First-principles data

At the LAK on r2SCAN geometries level, InSb (F-43m) with Si on 6.25% of the Sb sites (9.0×10²⁰ cm⁻³) (periodic array of neutral dopants, at the undoped r2SCAN+rVV10 lattice, no spin-orbit coupling) (remark: not checked against measurements) shows a shift of the valence band edge on doping (aligned at the host's cores) of 0.081 eV, a spectral weight kept by the valence band edge of 99 %, a share of the valence band edge on Si of 3.0 %, a shift of the conduction band edge on doping (aligned at the host's cores) of 0.081 eV, a spectral weight kept by the conduction band edge of 99 % and a share of the conduction band edge on Si of 2.5 %.